Computed values

Task: estimate the ωB97X-D3(BJ) result for gaseous SrO⁺ (doublet, cation of: strontium monoxide).
Answer: Hirshfeld charge on the Sr atom 1.40 e, Hirshfeld charge on the O atom -0.40 e, Hirshfeld spin population on the Sr atom 0.05 and Hirshfeld spin population on the O atom 0.95

Task: estimate the ωB97X-D3(BJ) result for gaseous SrH (name: strontium monohydride).
Answer: Hirshfeld charge on the Sr atom 0.36 e, Hirshfeld charge on the H atom -0.36 e, Hirshfeld spin population on the Sr atom 0.94 and Hirshfeld spin population on the H atom 0.06